First-principles data

Rb2Hf3OF12 in R-3m by r²SCAN → C11 173 GPa, C12 63.2 GPa, C13 25.8 GPa, C33 77.5 GPa, C44 23.4 GPa, C14 -1.1 GPa